Sc on Hf's site next to Zr on Hf's site in monoclinic HfO2 (P21/c) (charge 0, spin 1/2, about C1 symmetry, nucleus: Hf with 7 O at 2.03 to 2.21 Å, 2.14 Å from the atom with the most spin) was studied in r2SCAN on HSE06 geometries (remark: the isotropic part lacks core polarization), where its A<sub>iso</sub>(¹⁷⁷Hf) equals -17.9 MHz and its ¹⁷⁷Hf dipolar HFC A<sub>dip</sub> (A∥ = A<sub>iso</sub> + 2A_dip) equals -0.67 MHz.

The ligand transfer F* + HBr → Br* + HF, which hands Br to a top Si atom (originally bonded to 3 N and 1 F) on β-Si3N4(0001) with 6.0 F and 6.0 NH per nm² (1.50 nm² cell) was studied in ωB97M-V//r2SCAN+rVV10 (remark: r2SCAN+rVV10 missed its lab check on barriers), where its intrinsic activation energy (relative to the adsorbed reactant) equals 2.23 eV, its TS energy relative to separated reactants equals 1.97 eV, its transition-state energy relative to the adsorbed products equals 1.51 eV and its maximum energy climb along the path through desorption, from any state to a later one equals 2.23 eV.